Computed values

polar Pca2₁ phase of HfO2 with 6.25 cat.% Sn, (111) film at 0% biaxial strain, one quasi-random Hf30Sn2O64 cell, uniform polarization reversal with oxygen crossing the cation planes, through Pbcm
functional: LDA
remark: not checked against measurements
switching barrier E_b: 169.1 meV per formula unit
reaction energy of polarization switching, E_final − E_initial, without dopant rearrangement: 0.2 meV per formula unit
spontaneous polarisation along c, taken as half the switched charge: 68.6 μC cm⁻²

cation-codoped polar orthorhombic Hf0.5Zr0.5O2 containing Sr (6.25% of cation sites) and Nb (12.5% of cation sites), stress-free, one quasi-random Hf13Zr13Nb4Sr2O64 cell, uniform polarization reversal with oxygen crossing the cation planes, through Pbcm
functional: PBEsol
remark: not checked against measurements
switching barrier E_b: 123.1 meV per formula unit
reaction energy of polarization switching, E_final − E_initial, without dopant rearrangement: -0.1 meV per formula unit
spontaneous polarisation along c, taken as half the switched charge: 71.8 μC cm⁻²

manganese-doped wurtzite ZnO (16.7% of cation sites), stress-free, one quasi-random Zn40Mn8O48 cell, uniform polarization reversal through the layered hexagonal structure
functional: PBEsol
remark: not checked against measurements; a structure has almost no gap, so the k-mesh may be too coarse; an electronic state is unsure; sensitive to the k-mesh or electronic state
switching barrier E_b: 105.2 meV per formula unit
reaction energy of polarization switching, E_final − E_initial, without dopant rearrangement: -0.2 meV per formula unit

polar orthorhombic (Pca21) HfO2 with Be on 3.12% of the cation sites and compensating vacancies on 1.56% of the O sites, (001) film at -2% biaxial strain, one quasi-random Hf31BeO63 cell, lowest unconstrained path found for polarization reversal in 32 formula units
functional: PBEsol
remark: not checked against measurements; the path passes a structure below both polar states
switching barrier E_b: 36.2 meV per formula unit

wurtzite AlN with Mg on 25% of the cation sites and W on 8.33% of the cation sites, stress-free, one quasi-random Al32Mg12W4N48 cell, uniform polarization reversal through the layered hexagonal structure
functional: LDA
remark: not checked against measurements; an electronic state is unsure; a structure has almost no gap, so the k-mesh may be too coarse
switching barrier E_b: 77.1 meV per formula unit
reaction energy of polarization switching, E_final − E_initial, without dopant rearrangement: 22.4 meV per formula unit

polar orthorhombic (Pca21) HfO2 with Ca on 6.25% of the cation sites and compensating vacancies on 3.12% of the O sites, (001) film at 0% biaxial strain, one quasi-random Hf30Ca2O62 cell, uniform polarization reversal through the tetragonal structure
functional: r2SCAN+rVV10
remark: not checked against measurements; the tetragonal structure is distorted
switching barrier E_b: 60.6 meV per formula unit
reaction energy of polarization switching, E_final − E_initial, without dopant rearrangement: 42.5 meV per formula unit
spontaneous polarisation along c, taken as half the switched charge: 44.5 μC cm⁻²

polar orthorhombic (Pca21) HfO2 with Y on 12.5% of the cation sites and compensating vacancies on 3.12% of the O sites, (001) film at -2% biaxial strain, one quasi-random Hf28Y4O62 cell, lowest unconstrained path found for polarization reversal in 32 formula units
functional: HSE06 on r2SCAN+rVV10 geometries
remark: not checked against measurements
switching barrier E_b: 35.4 meV per formula unit

polar orthorhombic (Pca21) HfO2 with Sr on 6.25% of the cation sites and compensating vacancies on 3.12% of the O sites, (111) film at -2% biaxial strain, one quasi-random Hf30Sr2O62 cell, uniform polarization reversal with oxygen crossing the cation planes, through Pbcm
functional: LDA
remark: not checked against measurements
switching barrier E_b: 128.7 meV per formula unit
reaction energy of polarization switching, E_final − E_initial, without dopant rearrangement: -0.9 meV per formula unit
spontaneous polarisation along c, taken as half the switched charge: 63.0 μC cm⁻²

wurtzite-structure GaN containing 8.33 at.% zinc and 8.33 at.% zirconium relative to total cations, (0001) film at -2% biaxial strain, one quasi-random Ga40Zn4Zr4N48 cell, uniform polarization reversal through the layered hexagonal structure
functional: PBEsol
remark: not checked against measurements
switching barrier E_b: 522.4 meV per formula unit
reaction energy of polarization switching, E_final − E_initial, without dopant rearrangement: 2.1 meV per formula unit
spontaneous polarisation along c, taken as half the switched charge: 136.0 μC cm⁻²

polar Pca2₁ phase of ZrO2 with 12.5 cat.% Ce, (001) film at 0% biaxial strain, one quasi-random Zr28Ce4O64 cell, lowest unconstrained path found for polarization reversal in 32 formula units
functional: r2SCAN+rVV10
remark: not checked against measurements
switching barrier E_b: 22.7 meV per formula unit

wurtzite AlN with Sr on 8.33% of the cation sites and Zr on 8.33% of the cation sites, stress-free, one quasi-random Al40Sr4Zr4N48 cell, lowest unconstrained path found for polarization reversal in 48 formula units
functional: r2SCAN+rVV10
remark: not checked against measurements
switching barrier E_b: 74.2 meV per formula unit

polar orthorhombic (Pca21) ZrO2 with Be on 3.12% of the cation sites and compensating vacancies on 1.56% of the O sites, (111) film at 0% biaxial strain, one quasi-random Zr31BeO63 cell, uniform polarization reversal with the polar and spacer layers swapping roles
functional: LDA
remark: not checked against measurements
switching barrier E_b: 20.1 meV per formula unit
reaction energy of polarization switching, E_final − E_initial, without dopant rearrangement: -6.7 meV per formula unit
spontaneous polarisation along c, taken as half the switched charge: 48.9 μC cm⁻²

polar orthorhombic (Pca21) ZrO2 with Ga on 6.25% of the cation sites and compensating vacancies on 1.56% of the O sites, (111) film at -1% biaxial strain, one quasi-random Zr30Ga2O63 cell, lowest unconstrained path found for polarization reversal in 32 formula units
functional: LDA
remark: not checked against measurements; the polar phase is strongly distorted
switching barrier E_b: 20.8 meV per formula unit

Hf0.5Zr0.5O2 in space group Pca2₁ (No. 29), (101) film at -1% biaxial strain, one quasi-random Hf16Zr16O64 cell, lowest unconstrained path found for polarization reversal in 32 formula units
functional: LDA
remark: not checked against measurements
switching barrier E_b: 51.7 meV per formula unit

polar orthorhombic (Pca21) Hf0.5Zr0.5O2 with Pr on 6.25% of the cation sites and compensating vacancies on 1.56% of the O sites, stress-free, one quasi-random Hf15Zr15Pr2O63 cell, lowest unconstrained path found for polarization reversal in 32 formula units
functional: HSE06 on r2SCAN+rVV10 geometries
remark: not checked against measurements
switching barrier E_b: 54.6 meV per formula unit

polar orthorhombic (Pca21) HfO2 with Nd on 6.25% of the cation sites and compensating vacancies on 1.56% of the O sites, (001) film at 0% biaxial strain, one quasi-random Hf30Nd2O63 cell, uniform polarization reversal with oxygen crossing the cation planes, through Pbcm
functional: r2SCAN
remark: not checked against measurements
switching barrier E_b: 168.5 meV per formula unit
reaction energy of polarization switching, E_final − E_initial, without dopant rearrangement: 5.1 meV per formula unit
spontaneous polarisation along c, taken as half the switched charge: 68.1 μC cm⁻²